{"compound": "O_1 on Ag(111)", "method": "r2SCAN+rVV10", "nearest-neighbor Ag distance at the lowest-energy site [angstrom]": 2.12, "vertical distance above the outermost atom of the clean surface, at the minimum-energy site [angstrom]": 1.21, "Bader partial charge at the energetically preferred site [e]": -0.94, "adatom local spin magnetic moment, magnitude, by Hirshfeld analysis at the energetically most favorable site [μ_B]": 0.00, "ΔE(hcp − fcc) [eV]": 0.125}
{"compound": "W monomer on a monolayer of Ag strained pseudomorphically to Mo(110)", "method": "r2SCAN+rVV10", "remark": "the clean slab's structure differs between functionals; the added element's arrangement is assumed", "nearest-neighbour distance to Ag at the saddle point for the most facile hop [angstrom]": 2.67, "z_TS − z_top(clean) for the lowest-barrier hop [angstrom]": 2.14, "q_Bader at the saddle point of the easiest hop [e]": 0.24, "adatom local spin magnetic moment, magnitude, by Hirshfeld analysis at the saddle of the minimum-barrier hop [μ_B]": 4.19}